We ran r²SCAN+rVV10 on monolayer Bi2Se3 on a polar monolayer of α-In2Se3 (1×1 on 1×1 cells, the polar layer strained to fit) (remark: not checked against measurements) and found that its biaxial strain of the α-In2Se3 layer is 2.47 % and its biaxial strain Δa/a_0 of the Bi2Se3 sheet is 0.00 %.
When monolayer PtS2 on a polar monolayer of α-In2Se3 (2×2 on √3×√3 cells, rotated by 30°, the polar layer strained to fit) is calculated with r²SCAN+rVV10 (remark: not checked against measurements), the biaxial strain of the α-In2Se3 layer is 1.12 %, the magnitude of the electrostatic potential step across a lone α-In2Se3 layer on this lattice is 1.341 V and the biaxial strain Δa/a_0 of the PtS2 sheet is 0.00 %.